Calculated properties

Compound & Space group & Method & Result & experiment \\
\hline
tetragonal Hg$_{5}$In$_{2}$Te$_{8}$ & I$\bar{4}$m2, #119 & HSE06 hybrid DFT & calculated smallest direct gap 0.83 eV & Hg5In2Te8 (F-43m): band gap 0.7 eV (298 K) \\
La3Ti4O12 & Amm2 & r2SCAN meta-GGA & V/N 12.4 Å³ per atom & - \\
rhombohedral BaSn$_{3}$S$_{4}$ & R3m, #160 & r²SCAN+rVV10 & ρ$_{calc}$ 4.71 g/cc; E$_{hull}$ (compound itself excluded from the hull) 18 meV per atom; cohesive energy (E$_{coh}$) 4.13 eV atom⁻¹ & - \\
LuSc3N4 & Pm-3m & r2SCAN meta-GGA & ρ$_{calc}$ 6.39 g/cc; E$_{hull}$ (compound itself excluded from the hull) 26 meV per atom; cohesive energy (E$_{coh}$) 6.57 eV atom⁻¹ & - \\